{"formula": "CoNi2", "sg": "R-3m", "case": "transition: Curie", "xc": "r2SCAN linear response", "mean-field Curie temperature by linear response [K]": 2090, "Curie-Weiss temperature by linear response [K]": 2090, "magnon bandwidth by linear response [meV]": 438}